First-principles data

r2SCAN meta-GGA predicts that Heusler Co₂TiAl (110) [Fm3̄m] has an E_surf of 2.5 J/m^2.
r²SCAN+rVV10 gives Th₂Cu₂Sn (111) [P4/mbm] an E_surf of 1.5 J/m^2.
r2SCAN meta-GGA predicts that KInSe₂ (211) [I4̄2d] has an E_surf of 0.4 J/m^2.
r2SCAN meta-GGA gives the (110) surface of Ti3Ge [I-4] an E_surf of 1.8 J/m^2.
r2SCAN meta-GGA predicts that Cs₂CoF₅ (111) [Cmmm] has an E_surf of 0.3 J/m^2.
r2SCAN meta-GGA predicts that CuPS (011) [Pnma] has an E_surf of 0.5 J/m^2.
r²SCAN+rVV10 gives MgAgBi (110) [F4̄3m] an E_surf of 0.7 J/m^2.
r2SCAN meta-GGA gives ZrSi₂O₆ (110) [C2/c] an E_surf of 1.0 J/m^2.
r2SCAN meta-GGA gives Sc₃Ni₂Zn₃ (021) [Cmcm] (spin-unpolarized) an E_surf of 1.5 J/m^2.
r2SCAN meta-GGA predicts that Mg₂Ni₇ (010) [C2/m] has an E_surf of 1.8 J/m^2.
r2SCAN meta-GGA predicts that the (011) surface of Sr2SiS4 [P21/m] has an E_surf of 0.3 J/m^2.
r2SCAN meta-GGA predicts that the (011) surface of Ca2Ge [Pnma] has an E_surf of 0.8 J/m^2.
r2SCAN meta-GGA predicts that the (010) surface of Mn3Fe [Pmmm] has an E_surf of 1.8 J/m^2.
r2SCAN meta-GGA predicts that Mg₃Se₂S (331̄) [Cc] has an E_surf of 0.6 J/m^2.
r2SCAN meta-GGA predicts that the (132) surface of Ca5Si2N6 [C2/m] has an E_surf of 1.1 J/m^2.
r2SCAN meta-GGA predicts that VMnGa₅ (010) [Cmmm] has an E_surf of 1.3 J/m^2.